{"formula": "Ir(111) (clean surface)", "case": "surface Ir atom (bonded to 9 Ir, and to N of the adsorbate; 0.1 Å above the adsorbate-free surface's top heavy atom; one of 2 alike) beside intact adsorbed NH2, 0.98 nm⁻² coverage", "xc": "r2SCAN+rVV10", "minimum Ir–Ir bond length [Å]": 2.69, "maximum Ir–Ir bond length [Å]": 2.78, "distance from surface Ir to the bonded N atom of the adsorbate [Å]": 2.08}